First-principles data

HSE06 gives a neutral Hf vacancy (next to 2 C and 1 N) in Hf8C3N2 (C2/m) (26-atom cell) a mean density of states in a window of roughly ±0.4 eV centred on EF of 0.273 states/eV per atom.
PBEsol predicts that Ta₃C₂ (tantalum carbide) (R3̄c) (remark: without LO-TO splitting) has a highest optical phonon frequency at Γ of 709 cm⁻¹.
r2SCAN gives Zn substituting for Cu in Sr2Cu2SSeF2 (P4mm) (1 in 8) a substitutional energy of 1.35 eV.
PBEsol+SOC gives a nickel-on-indium substitution (NiIn) in indium mononitride (F4̄3m) (1 of 16 replaced) a total spin moment ms of the cell of 2.919 Bohr magnetons, a highest spin magnetic moment among all atomic sites of 1.566 Bohr magnetons and a maximum absolute m_orb over all atomic sites of 0.124 Bohr magnetons.
BLYP gives Ga substituting for Sn (next to 4 Si) in SiSn (Cm) (12.5% Ga) a mean density of states in a window of roughly ±0.4 eV centred on EF of 0.158 states/eV per atom.
r2SCAN-L gives Ta₅Cu₄Ge₄ (tantalum copper germanide) (P1̄) a mean density of states in a window of roughly ±0.4 eV centred on EF of 0.295 states/eV per atom.
HSE06 gives Zr substituting for La in MgLaIr2Ge2 (P-3m1) (1 in 6) (remark: doubtful) a substitutional energy of 3.71 eV.
HSE06 predicts that the neutral indium vacancy (VIn) (site 2 of 3) in Sc₃In₅ intermetallic (Cmmm) (supercell size: 32 atoms, chemical potential limit: In-rich) (remark: doubtful: it includes the strain energy of another functional's geometry) has a ΔEf of 1.63 eV.
HSE06 predicts that a (110) slab of Pd₂Ag₂Al intermetallic (I4/mmm) (8.2 Å thin film) (remark: doubtful: it includes the strain energy of another functional's geometry) has a specific surface energy of 1.18 J m-2.
rev-vdW-DF2 predicts that a lead-on-lithium substitution (PbLi) (next to 1 As, 3 Li and 2 Sb) in Cs₂Li₄AsSb (Pmm2) (1 of 16 replaced) (remark: doubtful: it includes the strain energy of another functional's geometry) has a substitutional energy of 1.49 eV.
r2SCAN+D3(BJ)-ATM gives a (001) slab of CaBi₂O₄ (calcium bismuth oxide) (C2/m) (12.2 Å thin film) a computed band gap of 2.48 eV.
HSE06 gives a nitrogen-on-carbon substitution (NC) (next to 6 Zr) in YZr₃C₂S₂ (P3m1) (1 of 8 replaced) a substitutional energy of -1.21 eV.